Calculated properties

harmonic transition-state theory on optB88-vdW//rev-vdW-DF2 run on reaction Zr(CH3CH(CH2)CH3)Cp2Cl* + H* → ZrCp2Cl* + CH3CH(CH3)CH3* on Al-terminated D023-ZrAl3(110) (remark: the same calculation in rev-vdW-DF2 missed its lab check on barriers; the saddle is only one stage's, and another may be higher; DFT didn't follow the whole path) finished: 200 °C forward rate constant per site at unit coverages, log10(k/s⁻¹) = -1.5, 300 °C forward rate constant per site at unit coverages, log10(k/s⁻¹) = 1.0, 400 °C forward rate constant per site at unit coverages, log10(k/s⁻¹) = 2.8, log10 of the backward rate constant in site⁻¹ s⁻¹ at 300 °C and unit coverages = -7.5
DFT (r2SCAN) run on diffusion of the pair of substitutional Sb and a vacancy on Si sites in bulk C11b WSi2 (remark: not checked against measurements) finished: migration energy = 1.06 eV
DFT-PBEsol run on amorphous SiO₂ slab bearing 4.1 OH per square nanometer of surface, band of the antisymmetric C-H stretch of CH3 bonded to C (2 modes per cell) at the reacting site after the step O-H* + O-Si(nPr)Cl2* → (O)2Si(nPr)Cl* + HCl (earlier: Si(nPr)Cl3 binds at O-H and loses Cl as HCl), 1.5 nm² surface cell (remark: such values missed their lab check in r2SCAN+rVV10; one small patch, and a learned potential made the glass; the product may have lower forms) finished: harmonic freq. (intensity-weighted avg.) = 3029 cm^-1
r2SCAN ΔSCF on HSE06 geometries run on Al2O3 on Ga-terminated GaSb(001), O atom (bonded to 2 Al at 1.73 to 1.80 Å and 1 Ga at 2.15 Å; 0.3 Å into the amorphous Al2O3 from the interface) in a stack (remark: atoms' shifts narrowly missed their lab check; one small model of the interface) finished: core-level shift (CLS) of O 1s from its mean binding energy at interior sites of the amorphous Al₂O₃ = -0.88 eV
B2GP-PLYP-D3(BJ)//ωB97X-D3(BJ) run on dissociative electron ionisation of isolated Co(OAc)₃ (products: Co(OAc)₂, rearranged OAc⁺, 2 e⁻) (remark: not checked against measurements) finished: 0 K thermochemical limit for the reaction = 9.46 eV
r2SCAN+rVV10 with HSE06 band edges run on rhombohedral Bi₂Se₃ (space group R3̄m, #166), Fe at an interstitial site (remark: a lower state may be missing; spin-orbit coupling matters here, and is left out; less sure for a partly filled d or f shell; this method missed its lab check) finished: (3+/2+) defect level above the top of the valence band = 0.42 eV, (3+/2+) defect level below the bottom of the conduction band = 0.39 eV
transition-state theory on RPBE//r2SCAN+rVV10 run on otherwise bare Si(001)-(2×1), reaction SbH2* → SbH* + H* (decomposition of an adsorbed fragment; the group's H moves to a surface Si atom that is three or more bonds from its site, and its Sb atom bonds to a surface Si atom that is bonded to its site) at the two atoms of one dimer (Si-SbH2 and Si-H), 2.36 nm² supercell (remark: r2SCAN+rVV10 missed its lab check on barriers; a bare dimer is flat rather than buckled in some state; a spin crossing wasn't calculated; its electronic state is in doubt; the forward barrier counts from a state in which a bond has already changed) finished: log10 of the rate constant in s⁻¹ from an intermediate at 400 °C = 7.4, log10 of the rate constant in s⁻¹ from an intermediate at 600 °C = 8.6, log10 of the rate constant in s⁻¹ from an intermediate at 800 °C = 9.3, log10 of the rate constant in s⁻¹ from an intermediate at 1000 °C = 9.8
PBEsol on r2SCAN+rVV10 geometries run on (111)-oriented polar orthorhombic ZrO₂ (space group Pca2_1) between short-circuited (0001)-oriented ruthenium electrodes, 8-cation-layer monodomain film, sharp interfaces, hcp Ru electrodes strained to the film lattice, P referenced to cubic fluorite (remark: not checked against measurements) finished: internal electric field along the film normal (positive along the polarization) = 1.1 MV/cm
HISS run on gallium vacancy near the interface of Al₂SiO₅ with the (0001) surface of GaN, 0.8 Å into the GaN from interface 1, the Ga face, (0001), of GaN against Al2SiO5, at a site bonded to 3 N + 1 O, Fermi level at the VBM of GaN, against α-Ga (remark: one site in one model; a broken-symmetry spin state; a hybrid's energy for a metal is a doubtful reference; not checked against measurements) finished: formation energy, charge state 0 = 7.47 eV
DFT-PBEsol run on Mo (space group Im3̄m, #229), Br adatom on the (110) surface, surface: vicinal (5 4 1̄) (no reconstruction), step-edge direction: [11̄1], terrace width: 11.5 Å, coverage: 1 Br per 8.1 Å of step, adsorption site: step, coordination: 2 step-edge Mo (remark: converged only to about 0.04 eV) finished: WF shift vs. the pristine surface = 0.12 eV
ωB97M-V/SMD//B3LYP-D4 run on TS2 (Si(GeH₃)₃-OH + HF, Si–O cleavage, SiGe cluster model, aq.), 3 further explicit waters, etchant at 1 mol/L, associative path; at this point: Si-O breaks and 2 H transfers finished: Si(central)–O(leaving) Wiberg index = 0.44, intrinsic atomic orbital (IAO) charge on the Si center = 0.74 e, IAO-derived partial atomic charge on the O being displaced = -0.84 e
optB88-vdW//rev-vdW-DF2 run on reaction Ni(tmeda)(C₂H₅)Cl* + H* → Ni(tmeda)Cl* + C₂H₆* on Ni(111), tmeda: tetramethylethylenediamine (remark: this method puts whole depositions too far uphill) finished: ΔE_rxn (species adsorbed separately) = -0.90 eV